- Y6C2SeS3 (space group C2/m): r²SCAN Y 4d contribution to N(EF) in states per eV per Y atom 0.46, C 2p contribution to N(EF) in states per eV per C atom 0.067, Se 4p contribution to N(EF) in states per eV per Se atom 0.066, S 3p contribution to N(EF) in states per eV per S atom 0.046
- ZnSnO3 (space group R-3c): r²SCAN shear modulus of elasticity 88.5 GPa, Young's modulus (Y) 230 GPa, Poisson coefficient 0.30, theoretical density 6.76 g/cm³, bulk modulus 185 GPa, universal anisotropy index A^U 0.17
- CuSO4·5H2O (space group P-1): r2SCAN+rVV10 shifted to the HSE06 gap RI (long-wavelength limit) 1.52, electronic part of the relative permittivity (εel) 2.30, refractive index at a wavelength of 589 nm 1.52, long-wavelength Δn 0.021, refractive-index anisotropy at 589 nm 0.022, Abbe's number 87 [experimental value: refractive index 1.5368 (at 589 nm, 293 K), size of the birefringence 0.03 (chalcanthite, at 589 nm)]
- AuSiTe (space group C2/m): r2SCAN+rVV10 average partial charge on gold by Bader partitioning -0.71 e, average partial charge on silicon by Bader partitioning 0.91 e, average partial charge on tellurium by Bader partitioning -0.20 e
- Ni7SnP2 (space group I4/mmm): r²SCAN bare conduction-electron plasma energy Ep 4.23 eV, smallest principal Drude plasma energy ħω_p 3.30 eV, lowest plasmon frequency 19.94 eV, plasmonic figure of merit −ε′/ε″ at 633 nm 0.27, fraction of incident sunlight absorbed by an opaque specimen 39 %, fraction of daylight transmitted by a 10-nm-thick film 28 %
- Ta2Co3P (space group P6_3/mmc): r²SCAN volume 12.2 Å3/atom
- ZrCo3B (space group Pm-3m): r²SCAN number of electrons in occupied 4d states per Zr atom 3.0, occupied Zr 4d band centre relative to EF -2.98 eV, number of electrons in occupied 3d states per Co atom 7.9, occupied Co 3d band centre relative to EF -2.29 eV, number of electrons in occupied 2p states per B atom 2.8, occupied B 2p band centre relative to EF -4.75 eV
- Ba2ZrTcO6 (space group Fm-3m): r²SCAN magnetic moment 0.00 Bohr magnetons per atom
- MnPt2 (space group Cmcm): r²SCAN absorptive part of the interband relative permittivity at 3 eV 16, absorptive part of the interband relative permittivity at 5 eV 5.8
- SrAg6In4 (space group P-6): r²SCAN position of the reflectivity dip 520 nm, minimum reflectance of the dip 59 %
- Na2Ba2B10O17(OH)2 (space group C2): HSE06 theoretical band gap Eg 6.62 eV
- BaCuScTeS2 (space group Cmcm): r2SCAN+rVV10 electron density-of-states effective mass 1.1 m₀, effective density of states in the conduction band at 300 K 3e+19 cm^-3, energy separation to the next conduction band 0.25 eV, hole effective mass 0.45 m₀, m*_DOS,h 0.83 m₀, 300 K effective density of valence-band states NV 1.9e+19 cm^-3
- CuSi (space group Immm): r²SCAN absorptive part of the interband relative permittivity at 0.5 eV 27, absorptive part of the interband relative permittivity at 0.75 eV 40, absorptive part of the interband relative permittivity at 1 eV 36, absorptive part of the interband relative permittivity at 1.25 eV 26, absorptive part of the interband relative permittivity at 1.5 eV 20, absorptive part of the interband relative permittivity at 2 eV 18
- Ba2UTiTe7 (space group Pnma): r2SCAN+rVV10 local magnetic moment on U 2.31 μ_B, local magnetic moment on Ti 0.27 μ_B
- C4H14Ga2N2Se5 (space group C2/c): r2SCAN+rVV10 shifted to the HSE06 gap RI (long-wavelength limit) 2.06, electronic part of the relative permittivity (εel) 4.25, refractive index at a wavelength of 589 nm 2.15, long-wavelength Δn 0.173, refractive-index anisotropy at 589 nm 0.216, optical absorption edge at 1 μm⁻¹ (direct transitions only) 2.98 eV
- K3BiNp2Se6 (space group C2/m): r2SCAN+rVV10 effective mass mn* for electrons 2° away from the a axis 2.4 m₀, electron effective mass in a direction tilted 2 degrees from the perpendicular to the ab plane 5.0 m₀, electron m* (∥ b) 9.3 m₀